According to HSE06-D3(BJ)//r²SCAN+rVV10, the etch step (*Ge)(*GeH)2Ge• + BCl3(g) → (*Ge)(*GeH)2GeCl + BCl2(g) (the dangling bond taking Cl from BCl3) on H-terminated Ge(110) (one H per surface Ge atom) (supercell cross-section 1.36 nm²) (remark: its k-points omit Γ, so the gap may be too wide) has a calculated gap of the thin slab with its surface states (before the step) of 1.14 eV, a highest occupied level of the slab (before the step, relative to vacuum) of -5.04 eV, a lowest unoccupied level of the slab (before the step, relative to vacuum) of -3.90 eV, a calculated gap of the thin slab with its surface states (at the transition state) of 2.33 eV, a calculated gap of the thin slab with its surface states (after the step, with any gaseous product gone) of 2.47 eV and a highest occupied level of the slab (after the step, with any gaseous product gone, relative to vacuum) of -5.38 eV.